DFT results

formula  symmetry  system  functional  result
purple plague (AuAl2)  Fm-3m  -2% biaxial strain in the (111) plane  BEEF-vdW  density of states within about 0.2 eV of the Fermi level 0.301 states/eV per atom; mean Fermi velocity 10.63 10⁵ m/s; energy relative to the unstrained cell 6.607 meV/atom; mean in-plane stress, positive in tension -3.196 GPa
LaY$_2$ScP$_4$  P2/m  -  SG4  density of states within about 0.4 eV of the Fermi level 0.148 states/eV per atom
Hg$_2$CdTe$_3$  I4/mmm  -  DFT (r2SCAN)  energy of formation -0.2 eV per atom
SrBrCl  Cmmm  -  HSE06@PBE  computed band gap 6.0 eV